DFT results

HSE06@PBE run on Sn2GeSeTe2 (11-20) surface [P3m1], 8.7-Å-thick slab finished: calculated VBM–CBM gap = 1.08 eV
HSE06+D3(BJ)-ATM run on LaAgOS (lanthanum silver oxysulfide) [P4/nmm], (100)-oriented surface, 16.4-Å-thick slab finished: calculated VBM–CBM gap = 2.04 eV
HSEsol run on YInSc8Ga2N12 [C2/m] finished: calculated VBM–CBM gap = 1.43 eV
HSE run on TaNbTiVO8 [Cm] finished: calculated VBM–CBM gap = 0.00 eV
GGA-PBE run on LiLaVO4 (100) surface [P4/nmm], 5.7-Å-thick slab finished: calculated VBM–CBM gap = 0.00 eV
optB88-vdW run on chalcopyrite ZnSnAs2 [I-42d] finished: calculated VBM–CBM gap = 0.00 eV; vs expt.: band gap 0.7 eV
HSEsol run on ordered NbAs0.5P0.5 (010) surface [Pc], 4.8-Å-thick slab finished: calculated VBM–CBM gap = 0.00 eV
HSEsol run on ordered CsMg0.5Zn0.5F3 [Fm-3m] finished: calculated VBM–CBM gap = 7.61 eV
LDA run on ferroelectric lithium metaniobate (11-20) surface, 7.7-Å-thick slab finished: calculated VBM–CBM gap = 2.59 eV; vs expt.: bulk LiNbO3 (trigonal, R3c): band gap 4.0 eV
GGA-PBEsol run on PbSn4Te5 (110) surface [I4/mmm], 12.9-Å-thick slab finished: calculated VBM–CBM gap = 0.57 eV
GGA-PBE run on Zr3TiN2 [Amm2] finished: calculated VBM–CBM gap = 0.00 eV
LDA run on YSc2InN4 [I-4m2], (100) surface, 11.6 Å film finished: calculated VBM–CBM gap = 0.95 eV
PBE0@PBE run on Al4As3P [Cm] finished: calculated VBM–CBM gap = 3.02 eV
HSE06@PBE run on K2NiF4-type Ba2ZrS4 (100) surface, 9.9-Å-thick slab finished: calculated VBM–CBM gap = 2.38 eV
GGA-PBEsol run on LiPdAgIn [F-43m] finished: calculated VBM–CBM gap = 0.00 eV
GGA-PBE run on Cd2AsCl (11-20) surface [P3m1], 9.0-Å-thick slab finished: calculated VBM–CBM gap = 0.78 eV
GGA-PBE run on rhombohedral elemental bismuth (11-20) surface, 6.9-Å-thick slab finished: calculated VBM–CBM gap = 0.19 eV; vs expt.: bulk Bi (R-3m): smallest direct gap 0.01 eV (semimetal, gap at L point, approximate)
rVV10 run on GeGaSbTe4 [R3m] finished: calculated VBM–CBM gap = 0.00 eV
LDA run on ordered Sn0.5Si0.5O2 (010) surface [Cmmm], 13.0-Å-thick slab finished: calculated VBM–CBM gap = 1.31 eV
GGA-PBE run on MoNi, (110) thin film, parent-cubic {100} orientation, with a thickness of about 11 Å finished: calculated VBM–CBM gap = 0.00 eV
WC run on BiSbSe2Te, atomically thin sheet finished: calculated VBM–CBM gap = 0.80 eV
GGA-PBEsol run on Zr3CN2 (001) surface [I4/mmm], 20.9-Å-thick slab finished: calculated VBM–CBM gap = 0.00 eV
GGA-PBEsol run on ordered In0.5Al0.5P0.5As0.5 (11-20) surface [R3m], 12.2-Å-thick slab finished: calculated VBM–CBM gap = 0.99 eV
HSE run on SnGeSi4 (010) surface [Cm], 4.0 Å thick hydrogen-passivated film finished: calculated VBM–CBM gap = 2.82 eV